Simulation summary

Tl2HfCl4I2 (C2/m) by vdW-DF-C09 => V/N 30 Å3/atom
Au2CuIn (I4/mmm, no. 139), (100) surface, film 6.3 angstroms in thickness by DFT (LDA) (remark: doubtful: it includes the strain energy of another functional's geometry) => γ_surf 1.4 J/m^2
Ag2Cu3 (I4/mmm), (001) surface, 8.7 Å film by vdW-DF-cx (remark: doubtful: it includes the strain energy of another functional's geometry) => γ_surf 1.3 J/m^2
Rb3NaMo2O8 (P-3m1), W substituting for Mo, 1 in 6 by DFT-r2SCAN (remark: doubtful) => substitution energy -0.6 eV
Ba2Pt4Ga3Sb (C222), Zn substituting for Pt (site 1 of 3), 1 in 12 by HSE12s => density of states within about 0.4 eV of the Fermi energy 0.334 states/eV per atom
Ba4In2O (I41/amd, no. 141), (001) surface, film 7.6 angstroms in thickness by DFT-r2SCAN => γ_surf 0.5 J/m^2
Ag2Au6Al (Immm, no. 71) by DFT-HSE06 => formation enthalpy -0.1 eV atom⁻¹
ZrS2, sheet by DFT-HSE06 => theoretical maximum bandgap in the neighbourhood of the Fermi energy 2.078 eV, theoretical occupied-unoccupied gap 2.078 eV
NbVMo2B4 (Amm2, no. 38) by MACE-MPA-0 (machine-learned potential) => incompressibility 319 GPa
Ru2CoNi2Al3 (R3m, no. 160), (11-20) surface, film 10.2 angstroms in thickness by BLYP => work function Φ 4.2 eV
BaS3 (Aea2), (100) surface, 6.8 Å film by r2SCAN+SOC => ionization energy 4.7 eV
Ir5Pt (Cmmm, no. 65), (010) surface, film 17.3 angstroms in thickness by DFT-PBEsol => density of states within about 0.2 eV of the Fermi energy 1.133 states/eV per atom
chalcopyrite copper aluminum diselenide, boron replacing copper, 1 out of 8 by DFT-r2SCAN => substitution energy 4.6 eV
ordered LaTa2Si0.5Ge1.5C (I4mm, no. 107) by DFT-PBEsol => V/N 18 Å3/atom
Cs2RbCr3Se6 (Cm, no. 8) by DFT-HSE06 => net magnetic moment μ 0.8 Bohr magnetons per atom
tetragonal tungsten trioxide (P4/nmm, no. 129) by DFT-r2SCAN => GH 100.0 GPa, Hill-averaged Young's modulus 252.5 GPa, single-crystal elastic constant C11 361.8 GPa, single-crystal elastic constant C12 207.8 GPa, single-crystal elastic constant C13 94.61 GPa, single-crystal elastic constant C33 201.5 GPa
Ni3Cu (C2/m, no. 12), (010) surface, film 7.4 angstroms in thickness by DFT-HSE06 (remark: doubtful: the run may have ended in a false, metastable or unconverged electronic or spin state) => net magnetic moment μ 0.7 Bohr magnetons per atom
face-centered cubic rhodium by DFT-r2SCAN => density of states within about 0.4 eV of the Fermi energy 1.369 states/eV per atom
TaSi2 (P3212), Sr substituting for Ta, 1 in 9 by r2SCAN+SOC => density of states within about 0.4 eV of the Fermi energy 0.262 states/eV per atom
NaReF6 (Fm-3m, no. 225), (001) surface, film 8.4 angstroms in thickness by DFT-HSE06 => ionization energy 7.6 eV
Co3Ni2Ag (P-6m2), (11-20) surface, 6.4 Å film by EAM (force field) => γ_surf 1.7 J/m^2
Hf2AgZn2 (P4/mbm, no. 127), (101) surface, film 10.2 angstroms in thickness by optB88-vdW => density of states within about 0.2 eV of the Fermi energy 0.816 states/eV per atom
Zr4NbNi5Sn5 (R3m, no. 160), aluminum replacing tin (site 5 of 5), 1 out of 15 by DFT-PBEsol => density of states within about 0.4 eV of the Fermi energy 0.262 states/eV per atom
ordered W0.5Mo0.5S0.5Se1.5 (Pmm2, no. 25), neutral sulfur on the selenium site (site 2 of 3), supercell of 48 atoms by HISS => theoretical maximum bandgap in the neighbourhood of the Fermi energy 1.585 eV, theoretical occupied-unoccupied gap 1.585 eV
IrGaGe2 (Cmcm, no. 63) by MACE-MPA-0 (machine-learned potential) => GH 47.83 GPa, Hill-averaged Young's modulus 127.3 GPa, VRH Poisson's ratio 0.330, aggregate compressional wave velocity VP 4.328 km/s, aggregate shear-wave velocity VS 2.178 km/s, ΘD (elastic) 284.1 K
4H-Ge (P63/mmc), Li substituting for Ge (site 1 of 2), 1 in 32 by PET-MAD-S 1.6 (machine-learned potential) => substitution energy 1.3 eV
TaNbNi2Al4 (Cm), (010) surface, 5.6 Å film by DFT-HSE06 => work function Φ 4.4 eV
Al6P5Sb (C2, no. 5), (100) surface, film 5.9 angstroms in thickness by DFT-HSE06 => theoretical energy gap 0.7 eV
AuGa (Pnma, no. 62), aluminum replacing gallium, 1 out of 16 by DFT-r2SCAN => lattice parameter a 6.109 Å, b-axis lattice constant 3.652 Å, cell length c 6.349 Å, mean distance between the dopant and its 8 nearest neighbours 2.723 Å, change in average atomic volume -0.188 %
LaUW2B8 (Amm2, no. 38) by PET-OMat-S (machine-learned potential) => formation enthalpy -0.5 eV atom⁻¹
CsLi2BiBr6 (R-3, no. 148), sodium replacing lithium, 1 out of 6 by DFT-PBEsol => lattice parameter a 6.980 Å, cell length c 25.88 Å, mean distance between the dopant and its 6 nearest neighbours 2.910 Å, change in average atomic volume 1.730 %
LaGe5 (Immm, no. 71), aluminum replacing germanium (10-fold site), 1 out of 20 by DFT-HSE06 => density of states within about 0.4 eV of the Fermi energy 0.346 states/eV per atom